DFT results

hydrogenated a-SiCN containing 21 atom % H (Si46N32C26H28 supercell), one HCl molecule
functional: transition-state theory on r2SCAN on r2SCAN+rVV10 geometries
remark: not checked against measurements; the glass is a bond-switching model; for the intact gas, which may also react with the glass; may be too low, as a cell with no path isn't counted; uncertain by an order of magnitude or more; a real film may be far more permeable
log10 of the permeability in mol/(m s Pa) (dilute gas, 200 °C, median from one cell): -27.7
log10 of the permeability in mol/(m s Pa) (dilute gas, 400 °C, median from one cell): -24.0